Computed values

Crystal	Symmetry	Case	Functional	Mean distance to the nearest neighbour [Å]	Distance between the film's outermost nuclei [Å]	Shortest distance between two atoms [Å]
potassium sodium palladium selenide KNaPdSe2	Cmc2_1	(110) surface, 10.7 Å film	PBEsol	2.677	9.777	2.356
magnesium hafnium platinum antimonide MgHfPt2Sb2	I-42d	(110) surface, 6.7 Å film	r2SCAN	2.678	4.955	2.584
cadmium zinc oxide CdZn4O5	I-4	(100) surface, 14.7 Å film	HSE06	1.962	13.91	1.870
Ca-Y-Cu compound CaY2Cu6	P6/mmm	(10-10) surface, 18.8 Å film	r2SCAN	2.598	16.80	2.395
delta-Al3Ni2	-	(11-20) surface, 8.0 Å film	r2SCAN	2.397	6.089	2.357
MgSnPAs	Cc	(010) surface, 12.7 Å film	HSE06	2.518	11.20	2.383
TiTa2Ge3Si3	C2	(001) surface, 6.7 Å film	r2SCAN	2.581	4.803	2.515
Cd3Zn2SeTe4	R3m	(11-20) surface, 4.4 Å film	HSE06	2.606	2.949	2.578